Computed values

Task: estimate the LDA result for In substituting for Pb in Ca2Au2Pb in P4/mbm (1 in 6).
Answer: DOS within ~0.4 eV of E_F 0.445 states/eV per atom

Task: estimate the PBEsol result for a Ru(Co) center in CsCl-type CoFe (with 25% ruthenium).
Answer: DOS within ~0.4 eV of E_F 0.754 states/eV per atom, spin polarization near the Fermi level -32.33 %, total spin moment per cell 17.51 μB and max. atomic spin moment m_s 2.828 μB

Q: What does PBEsol give for RhCo in P-6m2?
A: The DOS within ~0.4 eV of E_F is 1.219 states/eV per atom, the spin polarization near the Fermi level is -16.40 % and the max. atomic spin moment m_s is 1.944 μB.

Task: estimate the PBEsol result for a neutral Al(i) center in ZrTaAlC in P-3m1 (supercell of 32 atoms).
Answer: DOS within ~0.4 eV of E_F 0.367 states/eV per atom

Task: estimate the PBEsol result for a neutral Ni vacancy in Fe7Ni in Cmmm (32-atom cell).
Answer: DOS within ~0.4 eV of E_F 1.035 states/eV per atom, spin polarization near the Fermi level -1.00 %, total spin moment per cell 67.36 μB and max. atomic spin moment m_s 2.482 μB

Q: What does PBEsol give for a Si(C) center (site 1 of 2) in Zr3C2 in R3m (with 12.5% silicon) (remark: doubtful: the average over energy may be far from the value at the Fermi level itself, and can even change the other way)?
A: The DOS within ~0.4 eV of E_F is 0.459 states/eV per atom.

Task: estimate the PBEsol result for a Sn(Al) center (next to 8 Al, 2 W and 2 Zr) in ZrWAl6 in C2/m (+1% equibiaxial strain parallel to (001), a {101} plane of the underlying tetragonal lattice, Sn doping level 8.33%).
Answer: DOS within ~0.4 eV of E_F 0.281 states/eV per atom

Task: estimate the PBE result for Mn3Pd3Si2Ge in P-6.
Answer: DOS within ~0.4 eV of E_F 0.442 states/eV per atom, spin polarization near the Fermi level -53.70 % and max. atomic spin moment m_s 3.068 μB

Task: estimate the PBE+SOC result for a Sn(As) center in TaNbAsP in Imm2 (with 20% tin).
Answer: DOS within ~0.4 eV of E_F 0.313 states/eV per atom

Q: What does r²SCAN+rVV10 give for PdSb2 in Pa-3?
A: The DOS within ~0.4 eV of E_F is 0.291 states/eV per atom.

Q: What does revTPSS give for a neutral V(P) center in AlB2N2P in Imm2 (supercell of 30 atoms)?
A: The DOS within ~0.4 eV of E_F is 0.119 states/eV per atom.

Task: estimate the PBE result for NaAlGe in P4/nmm.
Answer: DOS within ~0.4 eV of E_F 0.162 states/eV per atom